Compound & Symmetry & Case & Theory & Computed band gap [eV] & experiment \\
\hline
AlNbPd & P63/mmc & in the NbPdGa lattice & rSCAN & 0.00 & - \\
BiInMg2 & P4/mmm & - & r²SCAN+D3(BJ)-ATM & 0.00 & - \\
Ge4HfNi4Ti2Zr & Pm & +3.38% [010]/[001] shear strain & r²SCAN+rVV10 & 0.62 & - \\
Ga2Sr & I41/amd & - & HSEsol & 0.00 & - \\
AsF3 & Pna21 & - & r²SCAN+D3(BJ) & 5.80 & - \\
CaH6Mg2 & P4/mmm & (110) biaxial strain, ε_∥ = +2.4%, ε_⊥ = 0 & DD-RSH-CAM & 4.64 & - \\
O6PbSnY2 & R-3 & in the La2PbSnO6 lattice & GW (G0W0@PBEsol) & 3.94 & - \\
Al2GaP3 & P3m1 & (0001) in-plane biaxial strain of -1.2% & DD-RSH-CAM & 2.20 & - \\
Be2HgTe4Zn & P3m1 & - & r²SCAN & 1.11 & - \\
GaMnSi & I4/mmm & (001) in-plane biaxial strain of +2% & BLYP & 0.00 & - \\
L12 NbZn3 & Pm-3m & - & SCAN & 0.00 & - \\
Br4KRb2Tl & P2/m & - & HSE06 & 4.66 & - \\
Cu2HfPt & P4/mmm & - & MS2 & 0.00 & - \\
AgCuNi2O4 & P-6m2 & - & optB86b-vdW & 0.00 & - \\
Cu2Te3Zr & C2/m & - & HSE06 & 0.48 & - \\
CdMg3Zn & Imm2 & - & HSE06 & 0.00 & - \\
HgMgN2Sr & I4mm & - & r²SCAN & 0.38 & - \\
GeSiO4 & Cmmm & -2% biaxial strain in the (001) plane & GLLB-SC & 5.87 & - \\
1T-HfS2 & P-3m1 & uniaxial [1-100] strain of +1% & QSGW & 2.26 & unstrained HfS2 (P-3m1): band gap = 1.96 eV (indirect) \\
Al2AsSb & Pmm2 & - & LAK & 1.16 & - \\
CN3NbW3 & Pmm2 & - & PBEsol & 0.00 & - \\
AlCu2 & I4/mmm & - & HSE06 & 0.00 & - \\
F2HTl & R-3m & uniaxial [0001] strain of -0.5% & r²SCAN & 4.04 & - \\
FeMnNb2 & Fm-3m & - & HSE06 & 0.00 & - \\